Task: estimate the r²SCAN+U result for NaVO(AsO4) (P2_1/c, monoclinic).
Answer: average net Bader charge per Na atom 0.90 e, average net Bader charge per V atom 2.23 e, average net Bader charge per As atom 2.85 e and average net Bader charge per O atom -1.19 e

Q: What does r²SCAN give for Mg4PdGa3 (Pmm2)?
A: The average net Bader charge per Mg atom is 1.53 e, the average net Bader charge per Pd atom is -2.00 e and the average net Bader charge per Ga atom is -1.37 e.

Task: estimate the r²SCAN+U+rVV10 result for K4W2OCl10 (I4/mmm, tetragonal).
Answer: average net Bader charge per K atom 0.88 e, average net Bader charge per W atom 2.19 e, average net Bader charge per O atom -1.07 e and average net Bader charge per Cl atom -0.68 e

Task: estimate the r²SCAN result for Pd12InSb3 (P4/mmm, tetragonal).
Answer: average net Bader charge per Pd atom -0.23 e, average net Bader charge per In atom 0.81 e and average net Bader charge per Sb atom 0.64 e